DFT results

MoIn2SbO8 (Cmmm) was studied in SevenNet-0 (machine-learned potential) (remark: not the ground state), where its bulk modulus equals 175 GPa. Ti₆In₂O (Fm3̄m, No. 225) was studied in LDA, where its bulk modulus equals 150 GPa.